Calculated properties

When tetragonal CuAl$_{3}$P$_{2}$Se$_{2}$ in P-4m2 is calculated with PBEsol, the second-order elastic constant C$_{13}$ is 63.34 GPa, the second-order elastic constant C$_{33}$ is 110.1 GPa, the second-order elastic constant C$_{44}$ is 45.36 GPa, the ν (Hill average) is 0.305, the polycrystalline longitudinal sound velocity is 5.916 km/s and the S-wave velocity of the polycrystalline material is 3.131 km/s.

When AgIrS2 in P-3m1 is calculated with rev-vdW-DF2, the second-order elastic constant C$_{13}$ is 83.75 GPa, the second-order elastic constant C$_{33}$ is 118.0 GPa, the second-order elastic constant C$_{44}$ is 1.86 GPa and the ν (Hill average) is 0.437.

When rhombohedral Y$_{2}$TeH$_{4}$ in R-3m is calculated with PBEsol, the second-order elastic constant C$_{13}$ is 31.19 GPa, the second-order elastic constant C$_{33}$ is 172.4 GPa, the second-order elastic constant C$_{44}$ is 47.25 GPa, the ν (Hill average) is 0.209, the polycrystalline longitudinal sound velocity is 5.362 km/s and the S-wave velocity of the polycrystalline material is 3.252 km/s.

We ran PBEsol on tetragonal Cs$_{3}$RbTe$_{2}$ (cesium rubidium telluride) in P-4m2 and found that its second-order elastic constant C$_{13}$ is 8.13 GPa, its second-order elastic constant C$_{33}$ is 18.55 GPa, its second-order elastic constant C$_{44}$ is 4.03 GPa, its ν (Hill average) is 0.329, its polycrystalline longitudinal sound velocity is 2.175 km/s and its S-wave velocity of the polycrystalline material is 1.098 km/s.

We ran PBEsol on rhombohedral Ti$_{2}$Pt$_{2}$GeSi in R3m and found that its second-order elastic constant C$_{13}$ is 113.3 GPa, its second-order elastic constant C$_{33}$ is 295.1 GPa, its second-order elastic constant C$_{44}$ is 61.21 GPa, its ν (Hill average) is 0.324, its polycrystalline longitudinal sound velocity is 5.264 km/s and its S-wave velocity of the polycrystalline material is 2.684 km/s.

We ran PBEsol on tetragonal TaPd$_{2}$Cu intermetallic in I4/mmm and found that its second-order elastic constant C$_{13}$ is 176.8 GPa, its second-order elastic constant C$_{33}$ is 342.1 GPa, its second-order elastic constant C$_{44}$ is 107.2 GPa, its Drude ħω_p (rms average over x, y and z) is 3.036 eV, its free-carrier plasma energy in the ab plane is 3.236 eV and its ρ$_{0λ}$ averaged over transport directions is 20.93 10⁻¹⁶ Ω m².

We ran PBEsol on tetragonal LiBaOH in P4/nmm and found that its second-order elastic constant C$_{13}$ is 20.97 GPa, its second-order elastic constant C$_{33}$ is 117.8 GPa, its second-order elastic constant C$_{44}$ is 28.79 GPa, its ν (Hill average) is 0.241, its polycrystalline longitudinal sound velocity is 4.711 km/s and its S-wave velocity of the polycrystalline material is 2.751 km/s.

We ran rev-vdW-DF2 on hexagonal LiBaSb (lithium barium antimonide) in P-6m2 and found that its second-order elastic constant C$_{13}$ is 11.72 GPa, its second-order elastic constant C$_{33}$ is 62.54 GPa, its second-order elastic constant C$_{44}$ is 16.84 GPa, its ν (Hill average) is 0.214, its polycrystalline longitudinal sound velocity is 3.581 km/s and its S-wave velocity of the polycrystalline material is 2.159 km/s.

We ran PBEsol on LaPt2Si in R-3m and found that its second-order elastic constant C$_{13}$ is 89.30 GPa, its second-order elastic constant C$_{33}$ is 162.0 GPa, its second-order elastic constant C$_{44}$ is 23.06 GPa, its Drude ħω_p (rms average over x, y and z) is 5.272 eV, its free-carrier plasma energy in the ab plane is 5.926 eV and its bare c-axis plasma frequency ω$_{p}$,c is 3.625 eV.

When TaNi in P4/nmm is calculated with PBEsol, the second-order elastic constant C$_{13}$ is 181.0 GPa, the second-order elastic constant C$_{33}$ is 343.1 GPa, the second-order elastic constant C$_{44}$ is 110.6 GPa, the ν (Hill average) is 0.332, the polycrystalline longitudinal sound velocity is 4.949 km/s and the S-wave velocity of the polycrystalline material is 2.480 km/s.

We ran PBEsol on CaSrICl3 in R3m and found that its second-order elastic constant C$_{13}$ is 18.39 GPa, its second-order elastic constant C$_{33}$ is 16.51 GPa, its second-order elastic constant C$_{44}$ is 13.03 GPa, its ν (Hill average) is 0.321, its polycrystalline longitudinal sound velocity is 3.023 km/s and its S-wave velocity of the polycrystalline material is 1.552 km/s.

We ran PBEsol on tetragonal Sr$_{2}$CaZn intermetallic in P4mm and found that its second-order elastic constant C$_{13}$ is 12.65 GPa, its second-order elastic constant C$_{33}$ is 34.03 GPa, its second-order elastic constant C$_{44}$ is 14.36 GPa, its Drude ħω_p (rms average over x, y and z) is 3.269 eV, its free-carrier plasma energy in the ab plane is 3.183 eV and its bare c-axis plasma frequency ω$_{p}$,c is 3.436 eV.